First-principles data

When Ga0.75Al0.25N (alloy, amorphous) is measured, the optical gap is 4.1 eV (film, from transmission cutoff near 300 nm, UV-visible transmission). At the r²SCAN level, an oxygen-for-nitrogen substitution (O_N) (next to 1 Al and 3 Ga) in orthorhombic ordered Ga₀.₇₅Al₀.₂₅N (Pmm2, No. 25) (1-in-16 replacement) shows a calculated largest spacing between adjacent energy levels near the Fermi level of 2.384 eV and a calculated energy of the lowest unoccupied state relative to the highest occupied state of 0.000 eV.